| formula | system | functional | remark | energy relative to the start at s = 0.2 Å [meV per 4-atom cell] | energy relative to the start at s = 0.48 Å [meV per 4-atom cell] | energy relative to the start at s = 0.72 Å [meV per 4-atom cell] | energy relative to the start at s = 0.93 Å [meV per 4-atom cell] | energy relative to the start at s = 1.16 Å [meV per 4-atom cell] | energy relative to the start at s = 1.37 Å [meV per 4-atom cell] |
|---|---|---|---|---|---|---|---|---|---|
| SnS-type single-layer SnGeSSe (top sublayer Ge + S, bottom sublayer Sn + Se) | concerted switching of the whole cell at fixed lattice vectors, s the path length through all atomic coordinates | r²SCAN+rVV10 | not checked against measurements | 59.1 | 171.1 | 274.0 | 416.1 | 514.8 | 407.8 |